Simulation summary

GGA-PBEsol run on wurtzite BeO (P63mc), In migration by the vacancy mechanism, path: the lowest for long-range travel within one plane, on Be's site, paired with a vacancy of Be, charge -1 (remark: a rival form or path lies close; not checked against measurements) finished: migration volume (positive if pressure raises the barrier) = 2.7 Å³, slope of the migration barrier with tensile biaxial strain in the (001) plane = -92 meV/%, slope of the migration barrier with tensile strain under uniaxial stress along [100] (minimum over orientations) = -77 meV/%, slope of the migration barrier with tensile strain under uniaxial stress along [100] (maximum over orientations) = -3 meV/%
harmonic transition-state theory on r2SCAN+rVV10//rev-vdW-DF2 run on reaction Co(tmeda)Cl2* → Co(tmeda)Cl* + Cl* on Si-terminated CoSi2(111), tmeda: tetramethylethylenediamine (remark: the same calculation in rev-vdW-DF2 missed its lab check on barriers) finished: log10 of the forward rate constant in s⁻¹ (200 °C) = 11.9, log10 of the forward rate constant in s⁻¹ (300 °C) = 12.0, log10 of the forward rate constant in s⁻¹ (400 °C) = 12.1, log10 of the backward rate constant in s⁻¹ (300 °C, per site at unit coverages) = 11.8, log10 of the reaction probability per collision from the gas (300 °C) = 0.0
HSE06 on r2SCAN geometries run on added Co atom in a-Na₂Si₂O₅, +3 charge state, Fermi level at the middle of the gap, averaged over supercells using the most stable site in each (remark: not checked against measurements; a learned potential made the glass) finished: solution energy (against a free Co atom) = -0.73 eV
PBE0-D3(BJ) on r2SCAN+rVV10 geometries run on glassy GeO₂, reaction Ge-O + HBr → Ge-Br + H-O of one molecule with one Ge-O bond, for one representative 1.74 Å Ge–O bond, attacked Ge coordinated by 4 O, leaving O by 2 Ge, Ge–O–Ge angle 127° (remark: a learned potential made the glass; the attacked bond doesn't fully break) finished: computed gap of the cell at Γ (in the product) = 4.61 eV